Calculated properties

crystal  space group  system  functional  remark  result
wet-etch step in which aqueous OH⁻ breaks the Ge-Si bond of the SiGe cluster model Ge(SiH3)(OH)2-SiH3  -  no added explicit waters, c(etchant) = 1 mol dm⁻³, via an associative pathway  LC-ωPBE-D3(BJ)/SMD//B3LYP-D4  this method missed its lab check; with so few waters the separated reactants lie too high, so the etchant seems too reactive  Gibbs energy of the product complex relative to the separated reactants (25 °C) -41.9 kJ/mol
(0001) face of beta-Si3N4 bearing 6.0 NH2 and 6.0 NH species per square nanometre  -  C atom (in a molecule with no bond to the surface; bonded to 2 C and 2 Co) of intact adsorbed dicobalt hexacarbonyl tert-butylacetylene, 0.67 nm⁻² coverage  PBEsol ΔSCF on r²SCAN+rVV10 geometries  not checked against measurements; less sure, as electrons probably drifted into a level that the hole pulls down  core-level C 1s binding-energy shift (relative to C bonded to 2 C and 2 Co in gaseous CCTBA) -1.02 eV
m-Hf0.5Zr0.5O2 (110) slab in vacuum (P21/c, 8 cation layers)  -  alternating Hf and Zr planes, 1 O adsorbed as peroxide on each surface per 38 Å² cell  HSE06 on r²SCAN+rVV10 geometries  not checked against measurements; the k-mesh can miss a band edge  ionisation energy (face with the higher vacuum level) 7.12 eV; ionisation energy (face with the lower vacuum level) 7.05 eV; electron affinity (face with the higher vacuum level) 2.11 eV; electron affinity (face with the lower vacuum level) 2.03 eV; calculated band gap (counting any surface states) 5.0 eV
shorted MIM capacitor with a wurtzite Al0.67Sc0.33N(0001) dielectric and Mo(110) electrodes  -  8 cation planes thick, ordered alloy with zigzag chains of the rarer cation, bcc Mo strained to fit the film, abrupt single-domain model, with 1/3 N removed and 1/3 O added for each outermost cation at its top interface, at the top electrode  RPBE on r²SCAN+rVV10 geometries  the same calculation in r2SCAN+rVV10 missed its lab check; includes any change in the interface's bonding  change in the electron barrier on polarization switching (pointing away from the electrode minus toward it) 0.18 eV
(101)-oriented alpha-cristobalite SiO2 with 4.9 Q3 Si-OH surface sites per nm²  -  band of the O-H stretch of OH bonded to Si (one mode per cell) at the reacting site before the step O-SiMe3* + ZnEt2 → O-ZnEt* + SiMe3Et (earlier: SiMe3(NMe2) binds at O-H and loses NMe2 as HNMe2), 1.6 nm² per periodic cell  r²SCAN+rVV10  such values missed their lab check in r2SCAN+rVV10  harmonic wavenumber 3783 cm-1; anharmonic wavenumber (Morse estimate) 3594 cm-1; harmonic wavenumber with D in place of H 2755 cm-1
exchange reaction Sn(CH3)4(g) + AlCl3(g) → Sn(CH3)3Cl(g) + Al(CH3)Cl2(g)  -  -  transition-state theory with Eckart tunneling on ωB97M-V//ωB97X-D3(BJ)  not checked against measurements; overstated, as the saddle lies below the reactants  log10 of the rate constant in cm³ molecule⁻¹ s⁻¹ (100 °C, high-pressure limit) -15.6; log10 of the rate constant in cm³ molecule⁻¹ s⁻¹ (200 °C, high-pressure limit) -15.4; log10 of the rate constant in cm³ molecule⁻¹ s⁻¹ (300 °C, high-pressure limit) -15.2; log10 of the rate constant in cm³ molecule⁻¹ s⁻¹ (400 °C, high-pressure limit) -15.1
chlorine-terminated Ge(001)-2×1 surface  -  neutral Pb atom on Ge's site, in-plane supercell area 1.28 nm²  r²SCAN+rVV10  this method missed its lab check  segregation energy from the ninth atomic layer to the top atomic layer (negative if favourable) -0.20 eV; segregation energy from the ninth atomic layer to the second atomic layer (negative if favourable) -0.16 eV; segregation energy from the ninth atomic layer to the third atomic layer (between the dimer rows) (negative if favourable) -0.23 eV; segregation energy from the ninth atomic layer to the third atomic layer (under a dimer row) (negative if favourable) 0.03 eV; segregation energy from the ninth atomic layer to the fourth atomic layer (between the dimer rows) (negative if favourable) -0.17 eV; segregation energy from the ninth atomic layer to the fourth atomic layer (under a dimer row) (negative if favourable) 0.12 eV
α-phase Al2O3(0001) surface after hydroxylation, with an areal density of bridging OH of 15.3 nm⁻²  -  reaction O-H* + Cu(acac)2 → O-Cu(acac)* + Hacac (first ligand exchange), in-plane supercell area 1.37 nm²  HSE06-D3(BJ)//r²SCAN+rVV10  not checked against measurements  adsorption energy before reaction (negative if bound) -2.04 eV; reaction energy (from the separated reactants to the separated products) 0.18 eV; reaction energy (from the separated reactants to the separated products, at the best site found) -0.20 eV; reaction energy (from the separated reactants to the adsorbed products, before desorption) -0.81 eV; desorption energy of the gaseous product 0.99 eV
Si–Si oxidation reaction between the HO2⁻ anion and the Si(SiH3)(OH)2–SiH3 molecular cluster model of silicon in water  -  etchant 1 mol dm⁻³, 1 additional explicit solvent water, stepwise oxidation  DLPNO-CCSD(T)/CBS//B3LYP-D4 plus ωB97M-V/SMD solvation  this method missed its lab check; no saddle was found, so a constrained structure stands in for it; with so few waters the separated reactants lie too high, so the etchant seems too reactive  Gibbs energy of the first transition state relative to the separated reactants (Si-O forms, 25 °C) 15.8 kJ/mol
chlorine-terminated m-HfO2(-111) with a Cl surface density of 9.2 nm⁻²  -  ligand transfer Cl* + H(Me2amd) → Me2amd* + HCl (Me2amd = N,N'-dimethylacetamidinate), which hands Me2amd to a top Hf atom (originally bonded to 4 O and 3 Cl), 1.31 nm² slab cell  RPBE//r²SCAN+rVV10  not checked against measurements; a far lower form of the product probably exists; a surface atom is also pulled from its site; includes the strain of a crowded layer  reaction energy (from the separated reactants to the adsorbed products, before desorption) 2.10 eV
Ru  P63/mmc  in shear on (10-11) along [-12-10], other stresses relaxed  r2SCAN meta-GGA  past the first instability in r2SCAN  volume change (at 14% shear strain) 1.2 %; volume change (at 17.5% shear strain) 1.9 %; volume change (at 18.8% shear strain) 2.2 %; volume change (at 21% shear strain) 2.6 %; volume change (at 24.5% shear strain) 3.1 %
otherwise H-covered Si(110)  -  band of the antisymmetric Ga-Cl stretch of Cl bonded to Ga (one mode per cell) at the reacting site after the step GaCl3(g) → GaCl2* + Cl* (at two bonded surface atoms (bare Si and bare Si)), 1.3 nm² cell  r²SCAN+rVV10  the product may have lower forms  harmonic wavenumber 410 cm-1; harmonic wavenumber with D in place of H 410 cm-1